Formula & Symmetry & System & Method & Remark & Result \\
\hline
Ti3O5(OH)2 & C2/m & holes & r2SCAN+SOC & The holes are so heavy that they may hop rather than move in bands, which the calculation assumes & Seebeck coefficient at 300 K (doping 1e+18 per cm³) 783 μV/K; Seebeck coefficient at 300 K (doping 1e+19 per cm³) 584 μV/K; Seebeck coefficient at 300 K (doping 1e+20 per cm³) 386 μV/K; Seebeck coefficient at 300 K (doping 1e+21 per cm³) 192 μV/K \\
MnS$_{14}$Si$_2$Y$_6$ & P3 & at 300 K & r²SCAN & - & lattice thermal conductivity 1.9 W/(m K); isotopically pure lattice thermal conductivity 1.9 W/(m K); lattice thermal conductivity in 100 nm grains 1.4 W/(m K); lattice thermal diffusivity 1.1 mm²/s; isochoric heat capacity 1.77 MJ/(m³ K); heat capacity weighted anharmonic linewidth percent of frequency 2.0 \\